When YSiBO5 (P3_1, #144) (at a temperature of 600 K) is calculated with r2SCAN, the median free path (heat carriers) is 5.5 nm, the median speed (heat carriers) is 3.6 km/s and the median lifetime (heat carriers) is 1.7 ps.
When PtVO4 (I4_1md, #109) (at a temperature of 300 K) is calculated with r2SCAN, the median free path (heat carriers) is 82 nm, the median speed (heat carriers) is 3.6 km/s and the median lifetime (heat carriers) is 18 ps.
We ran r2SCAN on Ba(AsF6)F (P-1, #2) (at a temperature of 300 K) and found that its median free path (heat carriers) is 2.7 nm, its median speed (heat carriers) is 1.7 km/s and its median lifetime (heat carriers) is 2.4 ps.
When MgSnAsP (Cc, #9) (at a temperature of 300 K) is calculated with r2SCAN+rVV10, the median free path (heat carriers) is 200 nm, the median speed (heat carriers) is 2.4 km/s and the median lifetime (heat carriers) is 80 ps.